Computed values

Q: What does rev-vdW-DF2 give for the reaction (CH3)2NNH2* → CH3N(CH2)NH2* + H* on Ru(0001) precovered with 1.3 hfac per nm² (1.59 nm² cell, hfac: hexafluoroacetylacetonate)?
A: The length of the breaking C-H bond in the transition state is 1.43 angstrom, the magnitude of the imaginary vibrational wavenumber at the saddle point, slab kept rigid is 898 1/cm, the q_Bader(ads) at the TS is 0.17 e and the zero-point energy correction to the forward activation energy is -0.16 eV.

Task: estimate the HSE06 on r2SCAN+rVV10 geometries result for monolayer CuSbP2S6 with a CuInP2S6-type structure (in a form with no polar shift, on the polar form's lattice) (remark: not checked against measurements).
Answer: energy difference ΔE vs. the polar structure 236.70 meV per 10-atom cell

Task: estimate the r2SCAN+rVV10 result for the reaction Pd* + 2 Cl* + Hhfac(g) → Pd vacancy + PdCl(hfac)(g) + HCl(g) at a top Pd atom (originally bonded to 4 Cl) on (110)-oriented α-PdCl2 (1.55 nm² cell) (remark: this method missed its lab check on which materials etch).
Answer: net reaction energy per atom removed 4.80 eV

Task: estimate the LDA result for a bilayer of α-In2Se3-type Al2Se3 (fourfold side down) on α-In2Se3-type Al2Se3 (fourfold side up) midway between AcBbA BcCaB and AcBbA CaAbC stacking (sites lettered from the bottom, anions in capitals) (remark: not checked against measurements).
Answer: stacking energy relative to AcBbA BcCaB 12.98 meV per unit cell and vdW gap d_vdW (atomic plane to atomic plane) 3.325 angstrom

Task: estimate the r2SCAN+rVV10 result for Si2H6 over fluorinated β-Ga2O3(010) bearing F at 2.9 nm⁻² in terminal and 8.7 nm⁻² in bridging sites (coverage 0.73 per nm², reacted: split into SiH2F (with F from the surface, on O) and SiH4 (unbound), 1 Si-H and 1 Si-Si bonds opened and 1 Si-H bond formed) (remark: not checked against measurements; the surface is metastable, as it has a lower form; other products may be lower).
Answer: energy change on reactive adsorption of the gas-phase molecule (negative if exothermic) -1.11 eV

Q: What does PBE0-D3(BJ)//ωB97X-D3(BJ) give for an intermediate of the gas-phase ligand exchange Ta((CH3)3CN)(N(CH3)2)3 + Al(CH3)2Cl → Ta((CH3)3CN)(N(CH3)2)2Cl + Al(N(CH3)2)(CH3)2 (singlet, with both the old and the new bonds) (remark: not checked against measurements)?
A: The H(298 K) − ΣH(free reactants, 298 K) is -142.7 kJ/mol.

Q: What does r2SCAN on HSE06 geometries give for F on O's site next to Hf on Al's site in θ-Al2O3 [C2/m] (charge -1, spin 1/2, on the O site with 3 Al at a mean 1.83 Å and the Al site with 6 O at a mean 1.93 Å, about C1 symmetry, nucleus: Al with 3 O at 1.80 to 1.89 Å, 2.8 Å from the atom with the most spin)?
A: The ²⁷Al quadrupolar coupling constant is -11.7 MHz and the Voronoi spin population of the atom is 0.080 electrons.

Q: What does HSE06 on r2SCAN geometries give for a Zn atom (bonded to 4 O; 1.88 Å from the defect) at an O vacancy (charge +2; the missing O was bonded to 1 In and 3 Zn; nearest metals Zn at 1.9 Å, Zn at 2.3 Å, Zn at 2.4 Å, In at 2.5 Å and In at 3.3 Å) in amorphous In-Zn oxide (In:Zn = 2:1) (remark: such values missed their lab check; a learned potential made the glass)?
A: The ⁶⁷Zn quadrupole coupling C_Q (eQV_zz/h) is 22.9 MHz.

Q: What does r²SCAN give for a 2D SnGeSeTe sheet with the SnS prototype structure, Ge and Se on the upper face and Sn and Te on the lower face (in a form with the polar displacement along the diagonal, on its own relaxed lattice) (remark: not checked against measurements; the gap closes away from the polar form, so it's sensitive to the k-mesh)?
A: The E − E_polar is 83.28 meV per 4-atom cell.

Q: What does rev-vdW-DF2 give for the band of the O-H stretch of OH bonded to Hf (one mode per cell) at the reacting site before the step O-H* + ZrCl4 → O-ZrCl3* + HCl on hydroxylated monoclinic HfO2(-111) with terminal and bridging OH densities of 2.3 and 2.3 nm⁻² respectively (1.3 nm² cell) (remark: such values missed their lab check in r2SCAN+rVV10)?
A: The harmonic frequency is 3684 1/cm.

Task: estimate the HSE06 ΔSCF on r2SCAN geometries result for the O atom (of those within 4 Å) whose 1s level changes most at an O vacancy (charge +2) in amorphous In-Zn oxide (In:Zn = 1:5) (remark: not checked against measurements; a learned potential made the glass; without the cell's charged background, about 0.2 eV higher per unit of positive charge; some sites aren't minima in HSE06; some sites include a lasting rearrangement of the glass).
Answer: mean O 1s binding energy of 25 sites minus that of all O atoms in the defect-free film 0.36 eV, XPS binding-energy shift of O 1s from the oxygen average in the defect-free film (lowest value among 25 sites) -0.68 eV, highest of 25 site-resolved oxygen 1s binding-energy shifts, with the oxygen mean in the defect-free film taken as zero 0.92 eV, average O 1s BE shift for the 3 sites with 2 In and 2 Zn nearest neighbors (vs. the O mean in the defect-free film) 0.19 eV, average O 1s BE shift for the 11 sites with 1 In and 3 Zn nearest neighbors (vs. the O mean in the defect-free film) 0.38 eV and O 1s BE shift vs. the defect-free film's O mean (average of the 9 sites with 4 Zn as bonded neighbors) 0.37 eV

Q: What does optB86b-vdW on r2SCAN geometries give for Cd diffusing by the vacancy mechanism in Ti5Si3 (pentatitanium trisilicide) [No. 193] (on Ti's site, paired with a vacancy of Ti) (remark: the same calculation in r2SCAN missed its lab check; an upper bound)?
A: The activation energy for diffusion with a frozen-in vacancy concentration is 2.43 eV.

Q: What does HSE06-D3(BJ)//r2SCAN+rVV10 give for the etch step (*Ge)SiH(OH)2 + HF(g) + H2O(g) → *GeH + H2O(g) + SiHF(OH)2(g) (HF breaking the last Si-Ge back bond, with H2O as the proton's relay) on (111) surface of germanium with every outermost atom terminated by a single hydrogen atom (1.25 nm² cell) (remark: its k-points omit Γ, so the gap may be too wide)?
A: The calculated E_gap (thin slab, incl. surface states, before reaction) is 1.82 eV, the E_HOMO (slab, before reaction, vs. vacuum) is -5.21 eV, the vacuum-aligned LUMO level of the starting slab is -3.40 eV, the calculated thin-slab band gap including surface states after the reaction step and removal of any gaseous product is 1.82 eV, the E_HOMO of the reacted slab (E_vac = 0, any gas product removed) is -4.87 eV and the position of the slab's lowest empty electronic level after the step and loss of any gaseous product (vacuum level set to zero) is -3.06 eV.

Q: What does r2SCAN on r2SCAN+rVV10 geometries give for a Si atom (bonded to 2 Cl, and to O and Ir of the surface) of intact adsorbed SiCl2 on Ir(111) surface with a 1/4 ML (2×2) oxygen overlayer in fcc hollow sites (coverage 0.98 per nm²) (remark: a bond of the surface opens)?
A: The atoms-in-molecules (AIM) charge on Si in the ground state is 2.61 e, the Bader charge of Si with the core hole (hole charge included) is 1.87 e and the number of electrons gained by the adsorbate on core-hole formation from Bader analysis, which overestimates the charge transfer is 1.32.

Task: estimate the r2SCAN with semicore states result for an In atom (bonded to 6 O at 2.07 to 2.33 Å) in amorphous InZnO_x (In/Zn = 5/1) (defect-free, quenched sample 4) (remark: such values missed their lab check, which had only other elements; a learned potential made the glass).
Answer: ¹¹⁵In C_Q -185 MHz

Q: What does rev-vdW-DF2 give for CH3CH2OH(ad) on a Mo(110) slab preloaded with 2.3 C5H4Et groups per nm² (1.75 nm² cell)?
A: The net QTAIM charge on the adsorbate is -0.08 e, the ΔWF on adsorption is 0.00 eV and the ω_max of the adsorbate (harmonic) is 3278 1/cm.

Task: estimate the r²SCAN result for an O atom (bonded to 2 In and 1 Ga; 2.44 Å from the defect) at an O vacancy (charge +2; the missing O was bonded to 1 In and 2 Ga; nearest metals In at 1.9 Å, Ga at 2.0 Å, Ga at 2.6 Å, Ga at 2.7 Å and In at 3.3 Å) in amorphous InGaO_x (In/Ga = 1/5) (remark: such values missed their lab check; a learned potential made the glass; includes a lasting rearrangement of the glass).
Answer: C_Q(¹⁷O) 4.31 MHz and electric field gradient asymmetry parameter 0.28

Q: What does r2SCAN+rVV10//rev-vdW-DF2 give for the reaction Si2H6* → 2 SiH3* on Co/Si-terminated CoSi(100) precovered with 1.9 (EtCp) per nm² (1.56 nm² cell) (remark: the same calculation in rev-vdW-DF2 missed its lab check on clean surfaces' barriers; the barrier may be too high, as the path starts above the reactants' lowest state; a lower path, on which other bonds change too, may exist; the slab's lower magnetic state isn't used; the clean surface's value is doubtful; the clean surface's cell may differ in width)?
A: The coverage-induced shift of the transition-state energy from its clean-surface value, both relative to the gas phase is 0.75 eV.

Q: What does r2SCAN+rVV10//rev-vdW-DF2 give for SiFI3* → SiFI2* + I* on Si-terminated ZrSi2(021) (c < a < b) (remark: the same calculation in rev-vdW-DF2 missed its lab check; the saddle is mainly another motion than the bond's breaking)?
A: The energy barrier for the surface reaction from the adsorbed initial state is 0.02 eV and the apparent activation energy relative to the gas-phase reactant is -0.68 eV.

Task: estimate the LAK on r2SCAN geometries result for an O atom (bonded to 1 In and 3 Zn; 3.67 Å from the defect) at interstitial H (charge -1; as H on metal; nearest metals In at 1.8 Å, Ga at 1.9 Å, Zn at 2.5 Å, Zn at 3.2 Å and In at 3.3 Å) in amorphous In-Ga-Zn oxide (In:Ga:Zn = 2:1:3) (remark: such values missed their lab check; a learned potential made the glass; usually not the lowest form at this charge; includes a lasting rearrangement of the glass; the sign means little, as η is near 1).
Answer: C_Q(¹⁷O) -2.19 MHz

Task: estimate the r²SCAN result for a pair made of a Ga atom occupying a Zr lattice site and a N atom occupying an O lattice site (Ga_Zr–N_O) in monoclinic zirconium oxide (in its lowest form at each charge) (remark: not checked against measurements).
Answer: relaxation volume (charge state +2, electron reservoir at the VBM) 1.8 Å^3, relaxation volume for q = +2, E_F at the CBM 2.0 Å^3, slope of defect formation energy vs. (001) biaxial tensile strain, charge state +2, Fermi level at VBM -79 meV/% and rate of change of formation energy with axial tensile strain, stress applied along [100] only, charge +2, electron chemical potential at the valence band maximum -39 meV/%

Task: estimate the harmonic transition-state theory on RPBE//rev-vdW-DF2 result for the reaction Ni(tmeda)Cl2* → NiCl2* + tmeda* on Al/Ni-terminated NiAl(110) precovered with 6.1 Cl per nm² (1.64 nm² cell, tmeda: tetramethylethylenediamine) (remark: the barrier may be too high, as the path starts above the reactants' lowest state; the search may have missed a lower arrangement of the layer; the path may rise further; any barrier to entering the layer is left out; only an estimate, as no saddle converged; may be too fast, as any rise to the separated fragments isn't counted; may be bound too weakly, as this method favours another spin).
Answer: log10(s_r) at 300 °C, with s_r the reactive sticking coefficient without blocking by the layer -18.2

Q: What does PBEsol ΔSCF on r2SCAN+rVV10 geometries give for a C atom (in C6H6N; bonded to H and 2 C; one of 5 alike) of the adsorbed product of the step OH* + aniline → NHPh* + H2O on low-cristobalite SiO2 (101) facet terminated by single silanols at 4.9/nm² (coverage 0.61 per nm²) (remark: not checked against measurements; the product may have lower forms)?
A: The core-level C 1s binding-energy shift (relative to C bonded to H and 2 C in gaseous aniline, C-C 1.39 to 1.40 Å) is 0.00 eV.

Q: What does r2SCAN+rVV10//rev-vdW-DF2 give for the elementary step Si2H6* → SiH3SiH2* + H* on the Si termination of tetragonal WSi2(112) at 18.5 nm⁻² W precoverage (1.24 nm² cell) (remark: the same calculation in rev-vdW-DF2 missed its lab check on clean surfaces' barriers; the surface itself rearranges; the layer is metastable; no saddle, as the path falls straight to the products; a reactant or product has no intact minimum; further bonds break past the saddle)?
A: The apparent activation energy along the proposed path, relative to the reactant in the gas phase is -4.97 eV.